r²SCAN gives Ag₂HgSiSeS₃ (P1, No. 1) (spin-restricted) a shear modulus of 14.5 GPa and a Young's modulus of 38.7 GPa.
r²SCAN gives ordered CuGaSe₁.₅S₀.₅ (C2, No. 5) a shear modulus of 34 GPa and a Young's modulus of 88 GPa.
r²SCAN+U predicts that CuZnW₂O₈ (P1, No. 1) has a shear modulus of 54 GPa and a Young's modulus of 141 GPa.
r²SCAN predicts that Mg₃NF₃ (Pm3̄m, No. 221) has a shear modulus of 92 GPa and a Young's modulus of 220 GPa.
r²SCAN+U predicts that Bi3FeO7 (P21) has a shear modulus of 51 GPa and a Young's modulus of 130 GPa.
r²SCAN+U gives Mn₅Fe₄O₁₂ (P1̄, No. 2) a shear modulus of 59 GPa and a Young's modulus of 157 GPa.
r²SCAN+rVV10 gives Ba2SiSe3S (P21/m) a shear modulus of 14 GPa and a Young's modulus of 37 GPa.
r²SCAN gives Nd₂Al₃Si (P6/mmm, No. 191) a shear modulus of 60 GPa and a Young's modulus of 143 GPa.
r²SCAN predicts that Cd₂ZnS₃ (Cmc2₁, No. 36) has a shear modulus of 22 GPa and a Young's modulus of 59 GPa.
r²SCAN predicts that Fe₃GaSi₂ (P6/mmm, No. 191) has a shear modulus of 98 GPa and a Young's modulus of 241 GPa.
r²SCAN+rVV10 predicts that ordered Hg₀.₄Cd₀.₄Zn₀.₂Se (I4̄m2, No. 119) has a shear modulus of 15 GPa and a Young's modulus of 42 GPa.
r²SCAN gives HoTa₇O₁₉ (P6̄c2, No. 188) a shear modulus of 59 GPa and a Young's modulus of 162 GPa.
r²SCAN gives Hf₂NiAl₃ (R3̄m, No. 166) a shear modulus of 104 GPa and a Young's modulus of 250 GPa.
r²SCAN+rVV10 predicts that beryllium telluride (BeTe) (F4̄3m, No. 216) has a shear modulus of 43 GPa and a Young's modulus of 104 GPa.
r²SCAN gives Sc2Tc3Fe (P63/mmc) a shear modulus of 55 GPa and a Young's modulus of 149 GPa.
r²SCAN gives lithium pyrophosphate (Li₄P₂O₇) (P1̄, No. 2) a shear modulus of 32 GPa and a Young's modulus of 82 GPa.